Calculated properties

## amorphous Ga2O3, Ga atom (bonded to 5 O; 3.03 Å from the defect) at interstitial H (charge +1; as a hydroxyl; nearest metals Ga at 2.4 Å, Ga at 2.5 Å, Ga at 2.8 Å, Ga at 3.0 Å and Ga at 3.1 Å)
LAK on r2SCAN geometries results
remark: such values missed their lab check; a learned potential made the glass; includes a lasting rearrangement of the glass
⁷¹Ga quadrupole coupling constant (C_Q): -18.6 MHz